With DFT (PBEsol), we obtain for SrCo$_{2}$GeN in Cmcm (remark: without LO-TO splitting) a highest phonon wavenumber at q = 0 (without LO–TO splitting) of 876 cm^-1. Calculations on a (010)-oriented GaAlS$_{2}$Se surface in Cm (11.2 Å thin film) with HISS yield a computed minimum vertical band gap of 3.321 eV.